* ordered Sr$_{0.25}$Ca$_{0.75}$O (No. 221), (001)-plane biaxial strain: +3%, cell clamped out of plane: DFT-HSE06 computed band gap 4.91 eV
* Ti$_{2}$Ag$_{4}$Ni$_{2}$B (No. 139): DFT-PBEsol computed band gap 0.00 eV
* YAuSe$_{2}$ (No. 166): LAK computed band gap 1.95 eV
* ZrNi2Cu (P4/mmm), on the lattice of TiNi2Cu: DFT-HSE06 computed band gap 0.00 eV